Simulation summary

ωB97M-V//r²SCAN+rVV10 run on amorphous HfO2 with 6.7 OH per nm², tetrakis(dimethylamido)hafnium adsorbed on a full inhibitor layer of octylphosphonic acid (bound by OctPO3H2 + OH* → PC8H17O3* + H* + H2O; 5.0 per nm²), less one molecule per cell,, 1.19 nm² cell (remark: not checked against measurements; one patch of a glass that a learned potential made; the reference layer relaxed to a lower form) finished: ΔE_ads for the molecularly adsorbed state (negative = stable) = -0.83 eV
RPBE//r²SCAN+rVV10 run on clean TiN(100) surface, inhibitor layer of benzoic acid (bound by PhCOOH → C7H5O2* + ½ H2), surface cell area 1.78 nm² (remark: r2SCAN+rVV10 missed its lab check on layers' densities and losses; its electronic state is in doubt) finished: incremental reaction energy per molecule from 0 to 0.6 molecules per nm² = -0.71 eV
optB88-vdW//r²SCAN+rVV10 run on bare W(110), H2O adsorbed on a full inhibitor layer of CF3COOH (bound by CF3COOH → C2OF3* + O* + ½ H2; 3.4 per nm²), 1.48 nm² cell (remark: r2SCAN+rVV10 missed its lab check on layers' densities and losses) finished: ΔE_ads for the molecularly adsorbed state (negative = stable) = -0.83 eV
optB88-vdW//r²SCAN+rVV10 run on uncovered cubic TaN(100) in a distorted form, reaction HfCp(OMe)3 → C8H13HfO3* + H* (by C-H scission, with the H going to the surface's N; HfCp(OMe)3 = (cyclopentadienyl)trimethoxohafnium), surface cell area 1.54 nm² (remark: not checked against measurements; a structure isn't fully relaxed; its electronic state is in doubt; the ideal slab's distortion is peculiar to this cell) finished: E(adsorbed products) − E(separated reactants), with the surface annealed = -3.44 eV
r²SCAN+rVV10 run on amorphous Si₃N₄ with F and NH surface densities of 4.3 and 4.3 nm⁻², respectively, reaction Ru(PhEt)(Et-chd) → Ru(PhEt)* + Et-chd (Ru(PhEt)(Et-chd) = (1-ethyl-1,4-cyclohexadiene)(ethylbenzene)ruthenium), surface cell area 1.16 nm² (remark: not checked against measurements; its edge-sharing tetrahedra may be unusually reactive; one patch of a glass that a learned potential made; the slab has a lower form) finished: energy of the adsorbed products relative to the separated reactants = -0.01 eV, net reaction energy with reactants and products at infinite separation = 0.47 eV, byproduct desorption energy, E_des = 0.48 eV
transition-state theory on r²SCAN+rVV10 run on clean Ru(0001), reaction TiCl4 → TiCl3* + Cl* at a full inhibitor layer of acetic acid (bound by AcOH → C2H3O2* + ½ H2; 7.6 per nm²), less one molecule per cell,, surface cell area 1.57 nm², p = 10 Pa (remark: not checked against measurements; an inhibitor lifts off the surface, over an unknown barrier; from a constrained structure, not a true saddle; includes a rearrangement of the surface; the top may be a constrained point on the way into the layer; with estimated vibrations) finished: log₁₀ of the Arrhenius prefactor for the surface reaction starting from the adsorbed state, in s⁻¹, at 250 °C = 12.1, log10 of the rate constant from the adsorbed state in s⁻¹ at 250 °C = 8.4
transition-state theory on r²SCAN+rVV10 run on clean Mo(110), reaction Mo(CO)6 → Mo(CO)5* + CO* at a full inhibitor layer of diethyl sulfide (bound by Et2S → C2H5S* + C2H5*; 2.6 per nm²), surface cell area 1.54 nm², p = 10 Pa (remark: not checked against measurements; from a constrained structure, not a true saddle; other bonds change too; the inhibitors move aside, over an unknown barrier; the top may be a constrained point on the way into the layer; with estimated vibrations) finished: log10 of the net turnover frequency in s⁻¹ at 150 °C, neglecting competing reactions = -11.0, log10 of the net turnover frequency in s⁻¹ at 250 °C, neglecting competing reactions = -9.5, log10 of the net turnover frequency in s⁻¹ at 350 °C, neglecting competing reactions = -8.4
transition-state theory on r²SCAN+rVV10 run on dried amorphous SiO2, with strained, exposed Si and 1.4 free OH per nm², bis(cyclopentadienyl)ruthenium adsorbed, 1.45 nm² cell (remark: not checked against measurements; one patch of a glass that a learned potential made; the slab has a lower form) finished: Arrhenius activation energy for molecular desorption (250 °C) = 0.72 eV, base-10 logarithm of the Arrhenius A factor for non-dissociative desorption in s⁻¹ at 250 °C = 16.3, decadic logarithm of the molecular desorption rate constant in s⁻¹ at 150 °C = 7.7, decadic logarithm of the molecular desorption rate constant in s⁻¹ at 250 °C = 9.4, decadic logarithm of the molecular desorption rate constant in s⁻¹ at 350 °C = 10.5, decadic logarithm of the molecular desorption rate constant in s⁻¹ at 450 °C = 11.2
r²SCAN+rVV10 run on clean Cu(111), reaction Hf(NMe2)4 → C8H23HfN4* + H* (by C-H scission; Hf(NMe2)4 = tetrakis(dimethylamido)hafnium) at a full inhibitor layer of 1,3-diisopropylimidazol-2-ylidene (bound by IiPr → IiPr*; 1.3 per nm²), less one molecule per cell,, surface cell area 1.48 nm² (remark: an unconfirmed saddle) finished: partial charge of the reacting Cu atom at the transition state from Bader analysis = 0.09 e, partial charge of the reacting C atom at the transition state from Bader analysis = 0.56 e, partial charge of the reacting H atom at the transition state from Bader analysis = -0.22 e
transition-state theory on optB88-vdW//r²SCAN+rVV10 run on native cobalt oxide, modelled as wurtzite CoO(0001) with 5.7 bridging OH/nm², reaction O-[C6H11]* + Ru(EtCp)2 → O-Ru(EtCp)* + [C6H11]EtCp (Ru(EtCp)2 = bis(ethylcyclopentadienyl)ruthenium) at a full inhibitor layer of 3-hexyne (bound by hexyne + H* → C6H11*; 2.8 per nm²), surface cell area 1.40 nm², p = 10 Pa (remark: not checked against measurements; from a constrained structure, not a true saddle; the final products' energy is unknown; this method nearly closes the oxide's gap; with estimated vibrations) finished: log10 of the net turnover frequency in s⁻¹ at 150 °C, neglecting competing reactions = -66.7, log10 of the net turnover frequency in s⁻¹ at 250 °C, neglecting competing reactions = -54.2, log10 of the net turnover frequency in s⁻¹ at 350 °C, neglecting competing reactions = -45.6
transition-state theory on rev-vdW-DF2//r²SCAN+rVV10 run on amorphous Al₂O₃ with 7.2 OH/nm², reaction GaCl3 → GaCl2* + Cl* at a full inhibitor layer of aniline (bound by aniline + OH* → C6H6N* + H2O; 4.5 per nm²), less one molecule per cell,, surface cell area 1.11 nm², p = 10 Pa (remark: not checked against measurements; from a constrained structure, not a true saddle; one patch of a glass that a learned potential made; the product can fall back, so it assumes a further step that takes 1 s; the slab has a lower form; the top may be a constrained point on the way into the layer; with estimated vibrations) finished: log10 of the net turnover frequency in s⁻¹ at 150 °C, neglecting competing reactions = 0.1, log10 of the net turnover frequency in s⁻¹ at 250 °C, neglecting competing reactions = -2.6, log10 of the net turnover frequency in s⁻¹ at 350 °C, neglecting competing reactions = -4.3
transition-state theory on r²SCAN+rVV10 run on bare β-Mo2N(001), reaction SiMe3(NMe2) → C5H14NSi* + H* (by C-H scission, on the surface's metal atoms; SiMe3(NMe2) = (dimethylamino)trimethylsilane), surface cell area 1.44 nm², p = 10 Pa (remark: this method missed its lab check on sticking probabilities; assumes that the H is carried off; r2SCAN+rVV10's magnetism here may be an artefact; the slab has a lower form) finished: log10 of the net turnover frequency in s⁻¹ at 150 °C, neglecting competing reactions = 4.4, log10 of the net turnover frequency in s⁻¹ at 250 °C, neglecting competing reactions = 4.3, log10 of the net turnover frequency in s⁻¹ at 350 °C, neglecting competing reactions = 4.3, log10 of the net turnover frequency in s⁻¹ at 450 °C, neglecting competing reactions = 4.1
HSE06-D3(BJ)//r²SCAN+rVV10 run on amorphous InGaZnO₄ with 6.9 OH/nm², reaction [C6H5N]H* + Ru(EtCp)2 → [C6H5N]Ru(EtCp)* + EtCpH (Ru(EtCp)2 = bis(ethylcyclopentadienyl)ruthenium) at a full inhibitor layer of aniline (bound by aniline + OH* → C6H6N* + H2O; 4.3 per nm²), surface cell area 1.16 nm² (remark: not checked against measurements; from a constrained structure, not a true saddle; its electronic state is in doubt; one patch of a glass that a learned potential made; the slab has a lower form) finished: E_TS relative to the separated reactants = 6.29 eV, surface reaction barrier starting from the adsorbed state = 7.10 eV
transition-state theory on r²SCAN+rVV10 run on hydrogen-passivated Si₀.₅Ge₀.₅(100)-(2×1) surface with a single H on every dimer atom, reaction Ge-H* + SiCl4 → Ge-Cl* + SiHCl3, surface cell area 1.22 nm², p = 10 Pa (remark: this method missed its lab check on sticking probabilities; one random arrangement of the alloy) finished: Arrhenius activation energy of the reaction from the adsorbed state at 250 °C = 1.55 eV, log₁₀ of the Arrhenius prefactor for the surface reaction starting from the adsorbed state, in s⁻¹, at 250 °C = 12.2, log10 of the rate constant from the adsorbed state in s⁻¹ at 250 °C = -2.8, decadic logarithm of the reverse reaction rate constant, k in s⁻¹, at 250 °C = -2.2, log10 of the reaction probability at 250 °C = -16.4
transition-state theory on r²SCAN+rVV10 run on disordered RuO2 layer on Ru(0001), with 3.8 OH per nm² (a model of ruthenium's native oxide), reaction O-H* + Mo(NMe2)4 → O-Mo(NMe2)3* + HNMe2 (Mo(NMe2)4 = tetrakis(dimethylamido)molybdenum), 1.57 nm² cell, gas at 10 Pa (remark: this method missed its lab check on sticking probabilities; a lower path may exist; includes a change of the surface's moments; includes a rearrangement of the surface; one patch of a glass that a learned potential made) finished: Arrhenius activation energy of the reaction from the adsorbed state at 250 °C = 0.06 eV, log₁₀ of the Arrhenius prefactor for the surface reaction starting from the adsorbed state, in s⁻¹, at 250 °C = 13.1, log10 of the rate constant from the adsorbed state in s⁻¹ at 250 °C = 12.5
transition-state theory on r²SCAN+rVV10 run on clean Co(0001), dicarbonyl(cyclopentadienyl)(ethyl)ruthenium adsorbed, surface cell area 0.84 nm² finished: Arrhenius activation energy for molecular desorption (250 °C) = 2.27 eV, base-10 logarithm of the Arrhenius A factor for non-dissociative desorption in s⁻¹ at 250 °C = 19.5, decadic logarithm of the molecular desorption rate constant in s⁻¹ at 150 °C = -7.5, decadic logarithm of the molecular desorption rate constant in s⁻¹ at 250 °C = -2.3, decadic logarithm of the molecular desorption rate constant in s⁻¹ at 350 °C = 1.1, decadic logarithm of the molecular desorption rate constant in s⁻¹ at 450 °C = 3.6
ωB97M-V//r²SCAN+rVV10 run on ZnO(0001) (wurtzite, hydroxylated, bridging OH 5.6/nm²), reaction Mo(CO)6 → MoC6O6* (in which the surface's O-H bond parts), surface cell area 1.08 nm² (remark: r2SCAN+rVV10 missed its lab check on barriers; the polar slab has an unscreened field) finished: surface reaction barrier starting from the adsorbed state = 0.49 eV, E_TS relative to the separated reactants = -0.10 eV
transition-state theory on HSE06-D3(BJ)//r²SCAN+rVV10 run on amorphous Ta₂O₅ with adsorbed O-MoO₂(acac)* (OH density 4.7 per nm²) from the reaction of MoO₂(acac)2 with O-H* that releases acetylacetone, reaction MoO2(acac)* + H2 → MoHO2* + Hacac, surface cell area 1.27 nm², p = 10 Pa (remark: not checked against measurements; one patch of a glass that a learned potential made; the precursor's own reaction is doubtful; the reference surface relaxed to a lower form; the slab has a lower form) finished: log10 of the net turnover frequency in s⁻¹ at 150 °C, neglecting competing reactions = -12.3, log10 of the net turnover frequency in s⁻¹ at 250 °C, neglecting competing reactions = -9.3, log10 of the net turnover frequency in s⁻¹ at 350 °C, neglecting competing reactions = -7.4, log10 of the net turnover frequency in s⁻¹ at 450 °C, neglecting competing reactions = -6.0
transition-state theory on optB88-vdW//r²SCAN+rVV10 run on clean Ir(111), reaction HfCl4 → HfCl3* + Cl* at a full inhibitor layer of aniline (bound by aniline → aniline*; 1.3 per nm²), surface cell area 1.59 nm², p = 10 Pa (remark: not checked against measurements; with estimated vibrations) finished: Arrhenius activation energy of the reaction from the adsorbed state at 250 °C = 0.39 eV, log10 of the rate constant from the adsorbed state in s⁻¹ at 250 °C = 9.3, decadic logarithm of the reverse reaction rate constant, k in s⁻¹, at 250 °C = 8.2, lg(r_f / s⁻¹) per site, reverse reaction excluded, T = 250 °C = 4.1